Calculated properties

- amorphous Si70B30 oxynitride with 52% N: r²SCAN (remark: a learned potential made the glass) ε(0) 5.61
- amorphous Zr63Hf26Ge11 oxide: r²SCAN (remark: a learned potential made the glass) ε(0) 19.8
- non-crystalline Si0.53Ca0.36La0.11O0.665N0.614: r²SCAN (remark: a learned potential made the glass) ε(0) 12.1
- glassy Si0.52Al0.29Zr0.1B0.09O1.41N0.27: r²SCAN (remark: a learned potential made the glass) ε(0) 7.31
- glassy Ta2O5-TiO2 (molar ratio 57.5:42.5): r²SCAN (remark: a learned potential made the glass) ε(0) 21.5
- glassy SnO2-Al2O3-Ga2O3 (molar ratio 69.3:20.3:10.5): r²SCAN (remark: a learned potential made the glass) ε(0) 12.2
- amorphous Sn56Si20Mg19Ga5 oxide: r²SCAN (remark: a learned potential made the glass) ε(0) 12.3
- glassy SiO2-CaO-P2O5 (molar ratio 56:34.1:9.9): r²SCAN (remark: a learned potential made the glass) ε(0) 6.64
- amorphous In50Si30Zn20 oxide: r²SCAN (remark: a learned potential made the glass) ε(0) 12.3
- glassy GeO2/Ga2O3-doped In2O3 (14.8 mol% GeO2 and 9.3 mol% Ga2O3): r²SCAN (remark: a learned potential made the glass) ε(0) 15.5
- amorphous Al65Si25Hf10 oxide: r²SCAN (remark: a learned potential made the glass) ε(0) 8.06
- glassy Ta2O5-HfO2-SiO2 (27.9 mol% HfO2 and 8.2 mol% SiO2, balance Ta2O5): r²SCAN (remark: a learned potential made the glass) ε(0) 19.5
- glassy La2O3-doped ZrO2 (6.4 mol% La2O3): r²SCAN (remark: a learned potential made the glass) ε(0) 23.5
- glassy ZrO2-La2O3-Y2O3-HfO2 (molar ratio 45.2:15.5:13.5:25.8): r²SCAN (remark: a learned potential made the glass) ε(0) 25.0
- glassy Nb2O5-SiO2 (molar ratio 34.2:65.8): r²SCAN (remark: a learned potential made the glass) ε(0) 9.60
- glassy TiO2-La2O3-Al2O3 (molar ratio 72.6:19.7:7.6): r²SCAN (remark: a learned potential made the glass) ε(0) 24.1